Within PBEsol, LaZn2 [P6/mmm] (+0.75% shear strain between [1-100] and [0001]) is found to have a lowest zone-centre optic mode frequency (negative when imaginary) of 119.4 1/cm.
cubic RbNaSe [F-43m, cubic] was studied in SCAN, where its lowest zone-centre optic mode frequency (negative when imaginary) equals 92.87 1/cm.
monoclinic ordered Sn0.5Ge0.5 [C2/m, monoclinic] (+4.5% isotropic strain within the (010) plane) was studied in GFN1-xTB (tight binding), where its lowest zone-centre optic mode frequency (negative when imaginary) equals 76.77 1/cm.
orthorhombic ordered NbAs0.5P0.5 [Imm2, orthorhombic] (uniaxial [100] strain of +0.5%) was studied in MACE-MPA-0 (machine-learned potential), where its lowest zone-centre optic mode frequency (negative when imaginary) equals 123.7 1/cm.
wurtzite InN [P63mc] (+1.5% biaxial strain in the (0001) plane) was studied in TPSS, where its lowest zone-centre optic mode frequency (negative when imaginary) equals 84.23 1/cm.
tetragonal YScN2 [P4/mmm, tetragonal] (under +5.4% shear between [001] and [110]) was studied in PBE, where its lowest zone-centre optic mode frequency (negative when imaginary) equals -169.9 1/cm.
trigonal GaSc2N3 [P3m1, trigonal] was studied in PBEsol, where its lowest zone-centre optic mode frequency (negative when imaginary) equals 90.48 1/cm and its average ε∞ equals 6.781.
cubic Ca2OsH6 [Fm-3m, cubic] (fixed Sr2OsH6 cell) was studied in PBEsol, where its lowest zone-centre optic mode frequency (negative when imaginary) equals 117.1 1/cm and its average ε∞ equals 4.482.
Within GFN1-xTB (tight binding), cubic BP (+1.5% isotropic strain within the (001) plane) is found to have a lowest zone-centre optic mode frequency (negative when imaginary) of 764.2 1/cm.
Within r2SCAN+rVV10, hexagonal ordered In0.5Ga0.5S [P63mc, hexagonal] is found to have a lowest zone-centre optic mode frequency (negative when imaginary) of 21.56 1/cm.
Within MACE-MPA-0 (machine-learned potential), tetragonal Mn6Zn2BN [P4/mmm, tetragonal] is found to have a lowest zone-centre optic mode frequency (negative when imaginary) of 108.1 1/cm.
Ruddlesden-Popper Sr2HfO4 [I4/mmm, tetragonal] was studied in PET-OMAD-S (machine-learned potential), where its lowest zone-centre optic mode frequency (negative when imaginary) equals 41.55 1/cm.
Within PBEsol, tetragonal ThGa2 [I41/amd, tetragonal] (-0.8% isotropic strain within the (001) plane) is found to have a lowest zone-centre optic mode frequency (negative when imaginary) of 56.69 1/cm.
Within Tersoff (force field), Si5Ge3 [P-43m] (at 0.5 GPa) is found to have a lowest zone-centre optic mode frequency (negative when imaginary) of 178.6 1/cm.
Within PBE+D3(BJ), monoclinic ordered Mg0.5Zn0.5Cl2 [C2/m, monoclinic] (+0.8% isotropic strain within the (100) plane) is found to have a lowest zone-centre optic mode frequency (negative when imaginary) of 88.51 1/cm.
Hf8C5 [R-3m] was studied in PET-MAD-S 1.6 (machine-learned potential), where its lowest zone-centre optic mode frequency (negative when imaginary) equals 124.3 1/cm.